Simulation summary

Task: estimate the PBEsol result for the RuY₂F₂(100) surface (space group #139) (12.2 Å slab) (remark: doubtful).
Answer: DOS within ~0.2 eV of EF 0.219 states/eV per atom

Task: estimate the BEEF-vdW result for the Pd₈Pt(001) surface (space group #139) (5.8 Å slab) (remark: doubtful).
Answer: DOS within ~0.2 eV of EF 2.357 states/eV per atom

Q: What does HISS give for the Rh₄VMg₃(101̄0) surface (space group #166) (3.7 Å slab)?
A: The DOS within ~0.2 eV of EF is 0.434 states/eV per atom.

Q: What does HISS give for the CoRh₄V₄(001) surface (space group #139) (7.3 Å slab)?
A: The DOS within ~0.2 eV of EF is 0.668 states/eV per atom.

Task: estimate the rev-vdW-DF2 result for Rh₅V (space group #65).
Answer: DOS within ~0.2 eV of EF 0.797 states/eV per atom

Task: estimate the HSE06 result for AlIn₂Sc₅ (space group #139).
Answer: DOS within ~0.2 eV of EF 0.695 states/eV per atom

Q: What does r2SCAN give for the (11-20) surface of V2IrC (space group P63/mmc) (5.6 Å film)?
A: The DOS within ~0.2 eV of EF is 0.884 states/eV per atom.

Task: estimate the LDA result for the Ti₅Mg(112̄0) surface (space group #187) (5.8 Å slab).
Answer: DOS within ~0.2 eV of EF 1.425 states/eV per atom

Task: estimate the LDA result for ZrCrCN (space group #160) (remark: not the ground state).
Answer: DOS within ~0.2 eV of EF 0.575 states/eV per atom, average electron speed at the Fermi level 3.032 10⁵ m/s, spin polarisation in the vicinity of the Fermi level 52.44 % and maximum spin magnetic moment on a single atom 2.300 μB

Q: What does HSE06 give for the InPtRhSc(100) surface (space group #119) (8.5 Å slab)?
A: The DOS within ~0.2 eV of EF is 0.292 states/eV per atom.

Task: estimate the HSE06 result for the Bi₄Ti(001) surface (space group #15) (4.5 Å slab).
Answer: DOS within ~0.2 eV of EF 0.321 states/eV per atom

Task: estimate the r2SCAN+SOC result for the (110) surface of W2IrRh (space group P4/mmm) (3.9 Å film) (remark: doubtful).
Answer: DOS within ~0.2 eV of EF 0.921 states/eV per atom

Q: What does r2SCAN give for the In₂Rh(111) surface (space group #225) (14.5 Å slab) (remark: doubtful)?
A: The DOS within ~0.2 eV of EF is 0.574 states/eV per atom.

Task: estimate the r2SCAN result for the RuMoV(101) surface (space group #129) (11.5 Å slab).
Answer: DOS within ~0.2 eV of EF 0.820 states/eV per atom

Q: What does PBEsol give for a film, in (112̄0) orientation, of AlAu₆MgBa₂ (~10 Å thick, indexed on the ordered crystal's axes)?
A: The DOS within ~0.2 eV of EF is 0.413 states/eV per atom.

Task: estimate the r2SCAN-L result for the InAg₄Au(100) surface (space group #12) (17.3 Å slab).
Answer: DOS within ~0.2 eV of EF 0.292 states/eV per atom